DFT results

crystal  space group  case  method  result
PdPbBr6  R-3m  -  r2SCAN+rVV10  calculated minimum direct energy gap 0.421 eV
Cl6 K1 Na1 Pu1  Cm, no. 8  +2% equibiaxial strain in (001)  hybrid DFT (HSE06)  calculated energy gap 3.2 eV